DFT results

1. triclinic RuIn32As7P24 [P1, #1]: r2SCAN+rVV10 E_f -0.3 eV atom⁻¹
2. tetragonal Ho2HfPt9 intermetallic [P4/mmm, #123], neutral point defect Va(Ho), in the holmium-rich limit: r²SCAN defect formation energy 6.0 eV
3. monoclinic barium niobium nitride Ba2NbN3 [C2/c, #15]: r²SCAN density ρ 5.62 g/cm³, ΔE vs. competing phases -116 meV/atom, cohesive energy 5.39 eV atom⁻¹
4. orthorhombic yttrium silicide Y2Si (021) [Cmcm, #63]: r²SCAN (remark: on (021), next to Y) r2SCAN E_act for CH4_ads dissociation 0.66 eV, r²SCAN barrier height Eb for dissociative chemisorption of gaseous CH4 0.41 eV, EFS(CH4 dissociation, adjacent fragments, r²SCAN) -1.26 eV, TS energy for CH4 bond scission calculated with the r2SCAN meta-GGA 0.41 eV
5. Cd24ZnBe7O32 [Cm]: HSE06 computed energy band gap 1.8 eV
6. triclinic Ca5Al2Si3O14 [P1, #1], neutral point defect Va(O), in the oxygen-rich limit: r²SCAN defect formation energy 5.7 eV
7. monoclinic SbSe2 [C2/m, #12]: the study of doping limits (r2SCAN+rVV10, against HSE06's band edges) upper limit of the Fermi level under n-type doping, measured down from the CBM 0.51 eV, p-type doping limit relative to the valence band maximum -0.38 eV, min(n-type doping limit below CBM, p-type doping limit above VBM) -0.38 eV
8. monoclinic lanthanum diphosphide (010) [Cc, #9]: RPBE adsorption energy of atomic hydrogen at the GGA-RPBE level -0.05 eV